[MS1] Ir4 La1 Mo11 in P1, far pair (remark: doubtful: the cells may differ in a second way, such as a distortion that only some of them made, so their differences needn't come from the stated change): DOS within ~0.4 eV of E_F = 0.957 states/eV per atom
[HSE06] Ta4AlGe in I422, As substituting for Ge, 1 in 4: DOS within ~0.4 eV of E_F = 0.459 states/eV per atom
[r2SCAN] Ni1 Sc1 Ti1 in Pnma: lattice parameter along the a axis = 6.278 Å, unit cell dimension b = 4.333 Å, c lattice constant = 7.380 Å
[r2SCAN] Pb4 Se2 Sn1 Te3 in Imm2: volume = 32.3 Å^3/atom
[r2SCAN] NbPtSi in Pnma, Zn substituting for Pt, 1 in 8: substitutional energy = 1.43 eV
[r²SCAN+rVV10] lanthanum zirconate pyrochlore, Mn-for-Zr substitution, 1 in 8: substitutional energy = 5.51 eV
[vdW-DF3-opt1] As2 Ba1 Ni1 Zn1 (100) in I-4m2, 6.1 Å film: DOS within ~0.2 eV of E_F = 0.709 states/eV per atom
[PBEsol] Mo1 Nb1 Si1 in P31m, Sb-for-Si substitution (9-fold site), 1 in 9: DOS within ~0.4 eV of E_F = 0.408 states/eV per atom
[LDA] Br1 Cl1 O2 Sc2 in Pmm2, two-dimensional crystal, 2 layers (remark: doubtful): conduction band minimum below the vacuum level = 4.58 eV
[r2SCAN] Zr3NbSi4C8 in Pm: DOS within ~0.4 eV of E_F = 0.216 states/eV per atom
[BEEF-vdW] As1 Mn2 P1 in Pmn2_1: DOS within ~0.4 eV of E_F = 0.593 states/eV per atom, spin polarisation near the Fermi level = -41.43 %, highest spin magnetic moment among all atomic sites = 1.641 Bohr magnetons
[optB88-vdW] NbRh in P4/mmm: DOS within ~0.4 eV of E_F = 0.881 states/eV per atom